DFT results

With r²SCAN, we obtain for the (11-20) face of SrCuBi (#187) (13.6 Å slab) an electron affinity χ of 3.36 eV.